When the aqueous [Ni(C2HO4)(H2O)5]⁺ ion (octahedral, triplet, ligand bound by 1 carboxyl O, protonated at carboxyl O; ligand, in any protonation state: oxalate) is calculated with ωB97M-V/SMD//B3LYP-D4 with no outer waters, the Ni–O(carboxyl) Wiberg bond index is 0.19, the lowest Ni–O(H2O) WBI is 0.16 and the largest Ni–water Wiberg bond order is 0.18. We ran r2SCAN+rVV10 on a free-standing (100) film of 6 cation layers cut from polar orthorhombic (Pca21) HfO2 (polar axis c, at +3% biaxial strain, bare) (remark: not checked against measurements; it may have no barrier to the lower form; only metastable; the k-mesh can miss a band edge) and found that its E_vac − E_CBM(bulk) averaged over both faces is 3.05 eV. We ran r2SCAN-D4/SMD//B3LYP-D4 on the aqueous cleavage of the Si-O bond of SiF3-OSiH3 (a cluster model of SiO2) by acid hydrolysis with H3O⁺ (3 further explicit waters, etchant at 1 mol/L, associative path) (remark: this method missed its lab check; probably too high, as the hydronium must stay beside the bond) and found that its free energy of activation ΔG_act (25 °C, max. rise from reactants or any prior minimum) is 60.6 kJ/mol and its base-10 logarithm of the per-bond Eyring rate in s⁻¹ at 25 °C and an etchant concentration of 1 mol L⁻¹ is 2.2. We ran DFT-HSE06 on regular indium-oxygen bond near the interface of amorphous Al2O3 on amorphous In3GaZn2O8 (3.3 Å into the amorphous In3GaZn2O8 from interface 2, total charge 0, reaction: In-O + H2O → In-OH + H-O) (remark: one path at one site in one model; an end point may not be fully relaxed; not checked against measurements) and found that its energy of the reaction-path starting point relative to the neutral site and H2O at infinite separation is 0.60 eV, its energy of the transition state with respect to the neutral site plus free H2O is 1.01 eV and its final-state energy, E_FS, with the bare neutral site and H2O in the gas phase as the energy zero is 0.27 eV. We ran LAK on r2SCAN geometries on an H atom (neighbours In at 2.04 Å (which has 5 O), In at 2.05 Å (5 O); nearest O at 2.49 and 2.53 Å) at an O vacancy holding one H (charge +1; as H on metal; the missing O was bonded to 2 In, 1 Ga and 1 Zn; nearest metals In at 1.8 Å, Zn at 2.2 Å, Ga at 2.2 Å, In at 2.5 Å and Zn at 3.4 Å) in amorphous In-Ga-Zn-O (In:Ga:Zn = 1:3:6) (remark: such values missed their lab check, which had only other elements; a learned potential made the glass; includes a lasting rearrangement of the glass; the sign means little, as η is near 1) and found that its ²H quadrupole coupling constant C_Q is 0.027 MHz and its EFG tensor asymmetry is 0.89. We ran rev-vdW-DF2 on an adlayer of atomic Mo on Si-terminated Mo5Si3(110) (1.01 nm² cell) and found that its Φ at 1.0 adsorbates per nm² is 4.53 eV, its mean net charge per adsorbate from Bader analysis, coverage 1.0 per nm² is 0.02 e, its Φ at 14.9 adsorbates per nm² is 4.64 eV, its mean net charge per adsorbate from Bader analysis, coverage 14.9 per nm² is 0.05 e, its Φ at 17.9 adsorbates per nm² is 4.33 eV and its mean net charge per adsorbate from Bader analysis, coverage 17.9 per nm² is 0.03 e. When the reaction Si-OH + NH3 → Si-NH2 + H2O of one molecule with one Si-OH bond in OH-containing amorphous SiO2 (OH/Si molar ratio 1/6, cell composition Si36O75H6) (at one 1.62 Å bond selected for low product energy, attacked Si coordinated by 4 O, leaving O by 1 H and 1 Si, Si–O–H angle 114°) is calculated with r2SCAN+rVV10 (remark: this method missed its lab check on reaction energies; the glass is a bond-switching model), the reaction energy (relative to the gas-phase molecule and pristine glass, by-product in the gas phase, negative if exothermic) is 0.41 eV. When Mo(CO)6 adsorbed on a-InGaZnO4 slab with 6.9 surface OH per nm² (1.16 nm² surface unit cell) is calculated with ωB97M-V//r2SCAN+rVV10 (remark: not checked against measurements; one patch of a glass that a learned potential made; the slab has a lower form), the adsorption energy for molecular (undissociated) adsorption, negative if favorable is -0.77 eV.